When a zirconium-site vacancy (V_Zr) in monoclinic ZrO2 (overall spin moment 0 μB when the defect charge is -2, 1 μB when it is -3, metastable arrangement when it is -3) is calculated with DD-r2SCAN (remark: one charge is never the lowest (negative U); one vibration describes it poorly; such values missed their lab check), the effective harmonic phonon energy of the q = -2 potential energy curve in the -2/-3 configuration coordinate diagram is 76 meV and the effective harmonic phonon energy of the q = -3 potential energy curve in the -2/-3 configuration coordinate diagram is 36 meV.